1. reduced-density amorphous InGaZnO<sub>4</sub> (ρ = 5.53 g cm⁻³), O atom (bonded to 3 Ga; 3.22 Å from the defect) at an O vacancy holding one H (charge -1; as H on metal; the missing O was bonded to 1 Ga and 2 Zn; nearest metals Zn at 1.8 Å, Zn at 2.5 Å, Ga at 2.7 Å, Zn at 3.4 Å and Ga at 3.8 Å): r2SCAN (remark: such values missed their lab check; a learned potential made the glass; metals trap two of the electrons, and in HSE06 such forms are almost never as stable as charge +1) ¹⁷O NMR quadrupolar coupling parameter C_Q 5.23 MHz, electric field gradient asymmetry parameter 0.54